| Formula | Functional | Shortest adatom–Ta bond length at the global-minimum site [Å] | Vertical distance above the outermost atom of the clean surface, at the minimum-energy site [Å] | Atoms-in-molecules (AIM) charge at the lowest-energy site [e] | abs(m_s) of the adatom from Hirshfeld partitioning, lowest-energy adsorption site [μ_B] |
|---|---|---|---|---|---|
| a single Cu adatom on Ta(110) under 1.5% of biaxial compression | r2SCAN+rVV10 | 2.56 | 1.91 | -0.44 | 0.00 |